Computed values

RPBE predicts that nitrogen diffusion along the Σ=5 (001) twist boundary of face-centred cubic Cu (remark: the same calculation in r2SCAN missed its lab check) has a segregation energy from its most stable site in bulk Cu (negative if bound) of -0.49 eV.